Computed values

formula; symmetry; system; functional; remark; energy of substitution [eV]
ditungsten trinitride; -; S_N center (3-fold site) in a sheet, 1 in 21; DFT-PBEsol; -; -1.66
niobium diarsenide; C2/m, No. 12; Bi_As center (8-fold site), 1 in 24; r2SCAN+SOC; doubtful: it includes the strain energy of another functional's geometry; 1.67
HfBaAs2O8; P-3, No. 147; Bi_As center, 1 in 6; LAK; doubtful: it includes the strain energy of another functional's geometry; 4.03
Pb5S2SeTe2; C2, No. 5; As_S center (site 1 of 2), 1 in 6; DFT-r2SCAN; -; 1.61
NiPdGe; P4/nmm, No. 129; Sn_Ge center, 1 in 8; DFT-r2SCAN; -; 0.60
Zr3GaN2; P63/mmc; C substituting for N, 1 in 12; DFT-r2SCAN; -; 1.56
IrCa2B; R3m, No. 160; C_B center, 1 in 13; DFT-PBEsol; -; 1.35
Al3Pt4La2Si; P-4m2, No. 115; Pd_Pt center (site 1 of 3), 1 in 16; r2SCAN+rVV10; -; 0.50
germanium(IV) nitride; P31c, No. 159; Ta_Ge center (site 2 of 2), 1 in 12; DFT-PBEsol; -; -0.07
Pd2Ca3; R-3, No. 148; Hf_Ca center (14-fold site), 1 in 18; DFT-r2SCAN; -; 0.30
In2ZnAu7Sb2; Fmmm, No. 69; Pt_Au center (6-fold site), 1 in 14; vdW-DF2; doubtful: it includes the strain energy of another functional's geometry; -0.72
TiHfGe2O8; Pm, No. 6; S_O center (site 7 of 8), 1 in 32; DFT (LDA); doubtful: it includes the strain energy of another functional's geometry; 3.44
TaZr3Ca4N8; R-3m, No. 166; O_N center (next to 3 Ca and 3 Zr), 1 in 16; r2SCAN+D3(BJ); -; -2.58
PbTe3; P4/nmm, No. 129; Se_Te center (next to 6 Te), 1 in 24; DFT-PBEsol; doubtful; 0.12
In3P2As; P1, No. 1; S_P center (site 1 of 3), 1 in 12; r2SCAN+D4; doubtful; -0.13
ScCoAl5; P4/mmm; Au substituting for Co, 1 in 4; MACE-MPA-0 (machine-learned potential); -; 0.90
RbP2H3O6; P-1, No. 2; Si_P center (site 2 of 2), 1 in 4; DFT-r2SCAN; -; 0.86
NaAgF6; R-3; Mg substituting for Na, 1 in 4; DFT (LDA); -; -4.04
Pd3BaGe; Imma, No. 74; Au_Pd center (site 2 of 2), 1 in 18; GAM; doubtful: it includes the strain energy of another functional's geometry; 0.32
thortveitite-type indium germanate; -; Bi_Ge center, 1 in 6; DFT-r2SCAN; -; 4.09
Cd3ZnS2Se2; Cmm2; P substituting for Se, 1 in 8; DFT-r2SCAN; -; 2.36
Ti4NbNi3Ge4; Pm; Pd substituting for Ni (3-fold site), 1 in 6; r2SCAN+rVV10; -; -0.24
V2CS; R-3m, No. 166; Se_S center, 1 in 7; DFT-HSE06; doubtful: it includes the strain energy of another functional's geometry; 0.61
In3AsSSe2; Pmn21, No. 31; Ge_As center, 1 in 4; r2SCAN+SOC; doubtful: it includes the strain energy of another functional's geometry; 1.38
Ga6AuCa; P4/mmm, No. 123; Cd_Au center, 1 in 4; r2SCAN+SOC; doubtful: it includes the strain energy of another functional's geometry; 1.46
Cu3Au-type Cu3Pt; -; Fe_Cu center, 1 in 24; r2SCAN+rVV10; -; -0.04
stannite Cu2HgSiTe4; I-42m; Mo substituting for Si, 1 in 5; DFT-r2SCAN; -; 1.02
Al2BP2As; P3m1; Sb substituting for As (next to 4 Al), 1 in 8; DFT-PBEsol; -; 1.51
CuLuSi; P63/mmc, No. 194; La_Lu center, 1 in 8; rev-vdW-DF2; doubtful: it includes the strain energy of another functional's geometry; 0.29
InLi2NaF6; R3, No. 146; Pb_Li center (site 1 of 2), 1 in 8; r2SCAN+rVV10; -; 5.30
BaAu4In6; P-6m2; Pb substituting for In (11-fold site), 1 in 18; DFT-PBEsol; -; 0.50
AlCo2Ta; Fm-3m, No. 225; In_Ta center, 1 in 8; DFT-PBEsol; -; 0.98